Compound	Space group	Case	Functional	Remark	Ionization energy [eV]
potassium zinc phosphide KZn4P3	R-3m	(11-20) surface plane, 8.0 Å thick layer	HSE06 hybrid DFT	-	4.66
Sb2Se3	-	Te substituting for Se (site 1 of 2) in a sheet, 1 in 18	HISS	doubtful: the result may have an error that comes from the set-up or the analysis	5.59
In2B2As3Sb (010)	Cm	7.4 Å thick layer	HSEsol	doubtful: this k-mesh is coarse for a metal	4.96
Ba2NH (barium nitride hydride)	P-3m1	(11-20) surface plane, 3.9 Å thick layer	MS1	-	1.67